{"formula": "zinc-blende indium arsenide", "sg": "F-43m, No. 216", "case": "Ge dopant on an In site (Ge(In)), charge +1", "xc": "DFT (r2SCAN)", "remark": "the host's gap nearly or wholly closes in this functional", "stretching force constant between germanium and each of its 4 nearest arsenic atoms [eV/Å²]": 5.0}